With DFT (r2SCAN), we obtain for orthorhombic MgZr2Rh3 [Cmmm] a formation energy of -0.81 eV/atom. With DFT (r2SCAN), we obtain for rhombohedral CsCuF6 [R-3m] a formation energy of -1.64 eV/atom. With r2SCAN+rVV10, we obtain for monoclinic KMgHgCl5 [C2/c] a formation energy of -1.70 eV/atom. Calculations on tetragonal Ca2Rh4Sb3As [P-4m2] with DFT (r2SCAN) yield a formation energy of -0.75 eV/atom. Calculations on Sr3Pt2Al2 [Pbcm] with DFT (r2SCAN) yield a formation energy of -0.78 eV/atom. With DFT (r2SCAN), we obtain for tetragonal TiTaMoMn [P4mm] a formation energy of -0.09 eV/atom. With r2SCAN+rVV10, we obtain for monoclinic Cs2RbSbBr6 [P2_1/c] a formation energy of -1.51 eV/atom. With DFT (r2SCAN), we obtain for Sr2CaAu [Cmcm] a formation energy of -0.45 eV/atom. Calculations on orthorhombic Na3Ca2YbBiSb2 [Amm2] with r2SCAN+rVV10 yield a formation energy of -0.89 eV/atom. With DFT (r2SCAN), we obtain for hexagonal Ca3Mg2Pt3 [P6_3/mcm] a formation energy of -0.82 eV/atom. Calculations on tetragonal SrCa2SnN [P4/mmm] with r2SCAN+rVV10 yield a formation energy of -0.92 eV/atom. Calculations on trigonal MgMnAsO6 [P-31c] with r2SCAN+U yield a formation energy of -1.82 eV/atom. Calculations on hexagonal Y3IrPtAgIn3 [P-6] with DFT (r2SCAN) yield a formation energy of -0.82 eV/atom. Calculations on monoclinic CaFe3F9 [P2_1/m] with r2SCAN+U yield a formation energy of -2.94 eV/atom. With r2SCAN+U, we obtain for triclinic Li2AgMnCl6 [P1] a formation energy of -1.45 eV/atom. With r2SCAN+U, we obtain for orthorhombic CsSrMoF6 [Imma] a formation energy of -3.34 eV/atom.